| crystal | symmetry | system | theory | remark | result | experiment |
|---|---|---|---|---|---|---|
| Zr₃Ti₃Ge₂Si | P6̄2m | - | DFT (r2SCAN) | - | density of states N(E) averaged over approximately EF ± 0.2 eV 0.562 states/eV per atom | - |
| Ba₂Mg₆Sn₃(101̄0) slab | P6̄2m | 15.1 Å film | DFT (r2SCAN) | - | density of states N(E) averaged over approximately EF ± 0.2 eV 0.319 states/eV per atom | - |
| Mo₂IrCo | P4/mmm | - | DFT (r2SCAN) | - | density of states N(E) averaged over approximately EF ± 0.2 eV 0.617 states/eV per atom; average band velocity magnitude at EF 5.272 10⁵ m/s | - |
| CoGa2Al6 | Immm | - | TM | - | density of states N(E) averaged over approximately EF ± 0.2 eV 0.259 states/eV per atom | - |
| MnNi5 | - | (10-10) film, about 7 Å thick ({11-20} on the underlying hexagonal axes) | HISS | - | density of states N(E) averaged over approximately EF ± 0.2 eV 0.192 states/eV per atom; near-EF spin polarization 4.44 %; largest atomic spin magnetic moment 4.082 μB | - |
| ZrSnSe₄ | Imm2 | 2D form, 2 layers | DFT (LDA) | - | density of states N(E) averaged over approximately EF ± 0.2 eV 0.237 states/eV per atom | - |
| Ag4Sn | I4/m | (110) surface, 4.6 Å film | DFT-PBEsol | doubtful | density of states N(E) averaged over approximately EF ± 0.2 eV 0.433 states/eV per atom | - |
| ScHfIrPd(1 1 0) slab | F4̄3m | 9.2 Å film | MVS | doubtful | density of states N(E) averaged over approximately EF ± 0.2 eV 0.553 states/eV per atom | - |
| Li₃SmBi₂(101̄0) slab | P3̄m1 | 8.1 Å film | PBEsol+SOC | - | density of states N(E) averaged over approximately EF ± 0.2 eV 1.892 states/eV per atom; largest atomic spin magnetic moment 5.415 μB; largest absolute orbital contribution to an atom's magnetic moment 2.022 μB | - |
| Hf₃Zr₃GaSb₂(101̄0) slab | P6̄2m | 19.5 Å film | hybrid DFT (HSE06) | - | density of states N(E) averaged over approximately EF ± 0.2 eV 0.538 states/eV per atom | - |
| PtAuAg₂(0 1 0) slab | C2/m | 5.6 Å film | DFT (LDA) | - | density of states N(E) averaged over approximately EF ± 0.2 eV 0.342 states/eV per atom | - |
| Nb2Rh5Pt5 | C2/m | (100) surface, 15.6 Å film | hybrid DFT (HSE06) | - | density of states N(E) averaged over approximately EF ± 0.2 eV 0.676 states/eV per atom | - |
| BaIr₄Ge₆(0 0 1) slab | I4̄2m | 13.4 Å film | hybrid DFT (HSE06) | - | density of states N(E) averaged over approximately EF ± 0.2 eV 0.221 states/eV per atom | - |
| BaGaAl | P-6m2 | - | DFT-PBEsol | - | density of states N(E) averaged over approximately EF ± 0.2 eV 0.716 states/eV per atom; average band velocity magnitude at EF 2.764 10⁵ m/s; Hill shear modulus 25.76 GPa; Young's modulus (Voigt–Reuss–Hill average) 63.53 GPa; C11 82.79 GPa; C12 32.40 GPa | - |
| In4SnTe5 | I4/mmm | - | hybrid DFT (HSE06) | - | density of states N(E) averaged over approximately EF ± 0.2 eV 0.452 states/eV per atom | - |
| Co | P6/mmm | - | TASK | - | density of states N(E) averaged over approximately EF ± 0.2 eV 0.684 states/eV per atom; average band velocity magnitude at EF 4.003 10⁵ m/s; near-EF spin polarization -66.54 %; largest atomic spin magnetic moment 1.823 μB | Co (P63/mmc): ordered moment 1.72 μB (for Co, 0 K, neutron diffraction) |
| MgSc₃Ir₂(1 1 0) slab | P4/mmm | 4.4 Å film | DFT (r2SCAN) | - | density of states N(E) averaged over approximately EF ± 0.2 eV 0.860 states/eV per atom | - |
| TaMo3S4Se4 | Pm | sheet, 1 layer | r²SCAN+SOC | - | density of states N(E) averaged over approximately EF ± 0.2 eV 0.258 states/eV per atom | - |
| Sc₆C₂Bi₃(1 0 1) slab | I4/mmm | 8.7 Å film | DFT-PBEsol | - | density of states N(E) averaged over approximately EF ± 0.2 eV 0.606 states/eV per atom | - |
| Ti₂TaW₂Mo₄ | C2/m | - | GAM | - | density of states N(E) averaged over approximately EF ± 0.2 eV 0.817 states/eV per atom | - |
| Sc₅Rh₆Ga(0 0 1) slab | Immm | 13.3 Å film | r²SCAN+SOC | - | density of states N(E) averaged over approximately EF ± 0.2 eV 0.567 states/eV per atom | - |
| HfNi₃Ge₂(101̄0) slab | P6₃/mmc | 7.0 Å film | DFT (r2SCAN) | - | density of states N(E) averaged over approximately EF ± 0.2 eV 0.613 states/eV per atom | - |
| Pd₄BiAs₃ | Imm2 | - | BEEF-vdW | - | density of states N(E) averaged over approximately EF ± 0.2 eV 0.437 states/eV per atom | - |
| Ag₈In(1 0 0) slab | I4/mmm | 8.7 Å film | vdW-DF2 | - | density of states N(E) averaged over approximately EF ± 0.2 eV 0.334 states/eV per atom | - |
| TiCu₂(101̄0) slab | P6₃/mmc | 4.2 Å film | DFT (r2SCAN) | - | density of states N(E) averaged over approximately EF ± 0.2 eV 0.693 states/eV per atom; near-EF spin polarization 17.54 %; largest atomic spin magnetic moment 0.932 μB | - |
| Hf₂IrSi₂(1 0 0) slab | Immm | 3.8 Å film | hybrid DFT (HSE06) | - | density of states N(E) averaged over approximately EF ± 0.2 eV 0.608 states/eV per atom | - |
| Ce2Ru2Al | Cmce | (010) surface, 9.9 Å film | SG4 | - | density of states N(E) averaged over approximately EF ± 0.2 eV 2.844 states/eV per atom | - |
| Pd₂Al(0 0 1) slab | Pnma | 11.7 Å film | HSE03 | - | density of states N(E) averaged over approximately EF ± 0.2 eV 0.352 states/eV per atom | - |
| CaRh₂B₂(0 1 0) slab | Fddd | 6.9 Å film | DFT (LDA) | - | density of states N(E) averaged over approximately EF ± 0.2 eV 0.402 states/eV per atom | - |
| VNi₂Ga(1 0 0) slab | I4/mmm | 3.9 Å film | DFT (r2SCAN) | - | density of states N(E) averaged over approximately EF ± 0.2 eV 0.749 states/eV per atom | - |
| LaAgZn2 | Pnma | (100) surface, 10.5 Å film | BLYP | - | density of states N(E) averaged over approximately EF ± 0.2 eV 0.748 states/eV per atom | - |
| Co₂Pt₂Ni₅(1 0 0) slab | C2/m | 10.2 Å film | HISS | - | density of states N(E) averaged over approximately EF ± 0.2 eV 0.238 states/eV per atom; near-EF spin polarization -8.50 %; largest atomic spin magnetic moment 2.466 μB | - |